Simulation summary

Mg2STe [Cm] | PET-OMat-S (machine-learned potential) | enthalpy of formation -1.1 eV atom⁻¹
rutile MoO2 [P42/mnm] | GGA-PBEsol | density of states within about 0.2 eV of the Fermi energy 0.297 states/eV per atom